First-principles data

| compound | space group | case | functional | remark | result |
|---|---|---|---|---|---|
| SnCoMnTi | F-43m, no. 216 | - | DFT-r2SCAN | - | cell parameter a 6.023 Å |
| ScGeTe | - | slab model of the (100) surface, thickness t ≈ 10 Å (ordered-cell indices), Se substitution at the outermost Te sites | BLYP | - | work function 3.88 eV |
| CaSb2S4 | P1, no. 1 | - | WC | - | calculated largest spacing between adjacent energy levels near the Fermi level 1.142 eV; calculated electronic gap between occupied and empty levels 1.142 eV |
| PtLaBN | P4/nmm, no. 129 | Y_La, 1 out of 8 | r2SCAN+SOC | - | DOS within ~0.4 eV of EF 0.272 states/eV per atom |
| ordered Cd0.5Zn0.5S0.75Te0.25 | R3m, no. 160 | I_Te, 1 out of 4 | DFT-PBEsol | - | calculated electronic gap between occupied and empty levels 0.000 eV |
| Sr2GeO4 (strontium orthogermanate) | P21/c, no. 14 | Pd_Ge, 1 out of 4 | DFT-PBEsol | - | cell parameter a 5.819 Å; lattice constant b 7.229 Å; unit cell dimension c 11.07 Å; mean dopant-site bond length (CN = 4) 1.921 Å; per-atom volume change ΔV/V0 1.087 % |
| Ti4La3SrO12 | Pmm2, no. 25 | V_La^0 (site 1 of 3), 40 atoms per supercell | DFT-r2SCAN | - | DOS within ~0.4 eV of EF 0.278 states/eV per atom |
| Mo3NbS8 | Cm, no. 8 | nanosheet, number of layers: 1 | rev-vdW-DF2 | doubtful: it includes the strain energy of another functional's geometry | ΔHf -1.04 eV/atom |
| (11-20) CuKTe surface | P-6m2, no. 187 | 6.6 Å slab | HLE16 | - | EA 2.48 eV |
| Ir5WTi6 | Cmmm, no. 65 | V_Ir^0 (site 1 of 3), 36 atoms per supercell | r2SCAN+SOC | - | DOS within ~0.4 eV of EF 0.650 states/eV per atom |
| Na2AgTlF6 | R3 | neutral Tl interstitial, 30-atom cell, from the pure elements | MACE-MPA-0 (machine-learned potential) | - | formation energy -0.07 eV |
| Na2AgCl3 | Fmmm | - | DFT-PBEsol | - | cell parameter a 5.537 Å; lattice constant b 5.538 Å; unit cell dimension c 16.59 Å; theoretical density 3.397 g/cm³; average distance from each atom to its closest neighbor 2.732 Å; average distance from Ag to its 6 nearest neighbors 2.757 Å |